Formula & Space group & System & Theory & Remark & Result \\
\hline
AlN:Lu (8.33 cat%), layered hexagonal structure with the layers fixed flat & - & film constrained in plane to the (0001) net of the wurtzite phase, equibiaxial strain -2%, alloy modeled by one Al44Lu4N48 SQS & r2SCAN+rVV10 & not checked against measurements & lattice constant a 3.093 angstrom; unit-cell parameter c 4.604 angstrom \\
LuRu & Pm-3m & - & r2SCAN+SOC + Boltzmann transport & the same calculation in r2SCAN missed its lab check & resistivity due to electron-phonon scattering at 295 K 7.59 μΩ-cm; resistivity due to electron-phonon scattering at 373 K 9.68 μΩ-cm; resistivity due to electron-phonon scattering at 673 K 17.0 μΩ-cm \\
Si(100)-(2×1), with one H on each dimer atom, then modified (H replaced by F: 3.4 per nm²) & - & recoil ejection of SiF from the surface, kick along the outward normal to the group SiF as a whole, which has 3 Si-Si bonds to the surface and whose Si lies 1.51 Å below the highest atom, 1.18 nm² cell at 0 K & r2SCAN+rVV10 on r2SCAN geometries & the same calculation in r2SCAN missed its lab check on differences between elements' cohesive energies & single-point removal energy of neutral SiF with no geometry optimization 6.57 eV \\
gas-phase electron-impact dissociative ionization e + MoOBr → MoO⁺ + Br + 2e & - & - & ωB97M-V//ωB97X-D3(BJ) & not checked against measurements; a ground state's spin is unsure & thermodynamic threshold (T = 0 K) 11.57 eV \\
gaseous NbOCl3 in the saturated vapor over solid NbOCl3 & - & chain structure, space group P-421m, 4 formula units per primitive cell & rev-vdW-DF2 & this method missed its lab check on differences between like compounds; melting and decomposition are ignored; the crystal's vibrations may need more k-points; this functional's sublimation energies depend on the pseudopotentials & mole fraction in the saturated vapor at a total pressure of 1 Torr 1 \\
bare Cu(111) surface & - & H2 adsorbed on a full inhibitor layer of iodoethane (bound by EtI → C2H5* + I*; 2.7 per nm²), 1.48 nm² periodic slab, gas held at 10 Pa & transition-state theory on rev-vdW-DF2//r2SCAN+rVV10 & r2SCAN+rVV10 missed its lab check on layers' densities and losses & log10 of the equilibrium site occupancy (fraction of sites) by the intact molecule at 250 °C, neglecting reactions -7.0 \\
the aqueous cleavage of the Si-O bond of SiF3-OSi(OSiH3)3 (a cluster model of SiO2) by HF with H3O⁺ & - & 3 further explicit waters, etchant at 1 mol/L, its parts already together, associative path & ωB97M-V/SMD//B3LYP-D4 & this method missed its lab check & E_elec(RC) rel. to isolated reactants -38.9 kJ/mol; ΔE_elec of TS1 (Si–F formation, H transfer) vs. separated reactants -28.9 kJ/mol; electronic energy change from the separated reactants to the first intermediate (adduct) -69.5 kJ/mol; ΔE‡_elec (separated reactants → TS2, Si–O bond formation) -45.4 kJ/mol; relative electronic energy of the second intermediate (adduct, separated reactants set to zero) -64.5 kJ/mol; electronic energy change from the separated reactants to transition state 3 (hydrogen transfer) -67.8 kJ/mol \\
substoichiometric polar Pca2_1 Hf0.5Zr0.5O2 with uncompensated oxygen vacancies occupying 3.12% of the O sublattice & - & (111) film, 0% epitaxial strain, one Hf16Zr16O62 SQS supercell & r2SCAN & not checked against measurements & mean static k value at fixed strain 23.6; out-of-plane static relative permittivity of the film, strain-clamped 23.6; one third of the trace of the optical dielectric tensor 5.27; static dielectric constant along the long a axis at fixed strain 20.8; low-frequency dielectric constant along [010], clamped cell 25.6; ε_c at fixed strain (static, polar axis) 24.3 \\
reaction Al(N(CH3)2)(Cp)* → Al(Cp)* + N(CH3)2* on Al-terminated RuAl(100) & - & - & harmonic transition-state theory on r2SCAN+rVV10//rev-vdW-DF2 & the same calculation in rev-vdW-DF2 missed its lab check on barriers & log10 k_f(200 °C) in s⁻¹ 0.7; log10 k_f(300 °C) in s⁻¹ 3.2; log10 k_f(400 °C) in s⁻¹ 4.9; log10 of the reverse rate constant in s⁻¹ at 300 °C, per site at unit coverages 11.8 \\
the aqueous reaction H2O + Si(OH)3(OSi(OH)2(OSi(OH)3)) → Si(OH)4 + Si(OH)3(OSi(OH)3) & - & undissociated molecules at 1 mol/L in pure water, no explicit solvent & DLPNO-CCSD(T)/CBS//B3LYP-D4 plus ωB97M-V/SMD solvation & checked against only a few measurements & reaction Gibbs energy Δ_rG at 25 °C 6.4 kJ/mol \\
wurtzite ZnO & P63mc & vacant zinc site, charge +1, spin 3/2, about C3v symmetry, nucleus: O with 3 Zn at 2.00 to 2.01 Å, with the most spin, mean of 3 alike & r2SCAN on HSE06 geometries & in a test radical the isotropic part was over 25% off the all-electron value & ¹⁷O isotropic hyperfine coupling constant -23.3 MHz; oxygen-17 anisotropic hyperfine constant b, defined by A∥ = a + 2b -27.6 MHz \\
wurtzite-type CoO(0001) surface with a bridging OH coverage of 5.7 nm⁻² (model of the native oxide of Co) & - & MoCl5 adsorbed on a full inhibitor layer of acetylacetone (enol) (bound by Hacac + OH* → C5H7O2* + H2O; 2.8 per nm²), less one molecule per cell,, 1.40 nm² periodic slab, gas held at 10 Pa & transition-state theory on r2SCAN+rVV10 & not checked against measurements; a surface atom is drawn up, over an unknown barrier; with estimated vibrations & log10 of the equilibrium site occupancy (fraction of sites) by the intact molecule at 400 °C, neglecting reactions 0.0 \\
gaseous Te(NHMe) & - & name: (methylamido)tellurium & ωB97M-V//ωB97X-D3(BJ) & not checked against measurements & adiabatic electron affinity (AEA) 1.55 eV \\
the reaction cyclo[CH(O)CH2CH2CHCHCH2CH2CH]* → cod* + O* on Rh(111) & - & cod: 1,5-cyclooctadiene & rev-vdW-DF2 & this method missed its lab check & E_TS − E_IS, with the adsorbed reactant as initial state 0.76 eV \\
antipolar orthorhombic (Pbca) ZrO2 doped with 6.25 cat.% Ti & - & in-plane lattice fixed to the polar phase's (001) plane at +1% biaxial strain, most stable orientation of this phase, one Zr30Ti2O64 special quasirandom structure & PBEsol & not checked against measurements & minimum pseudocubic lattice parameter 4.960 angstrom; median of the three pseudocubic lattice parameters 5.080 angstrom; longest edge of the pseudocubic cell 5.301 angstrom \\
ligand exchange between [Sb(OH)4]⁻ and H4SiO4 yielding [Sb(H2SiO4)(OH)2(H2O)]⁻ and H2O in aqueous solution & - & ligand, in any protonation state: silicate & LC-ωPBE-D3(BJ)/SMD//B3LYP-D4 with no outer waters & not checked against measurements, and ωB97M-V/SMD's mean absolute error on binding constants is 8.1 log units & base-10 logarithm of the equilibrium constant at 25 °C 3.4 \\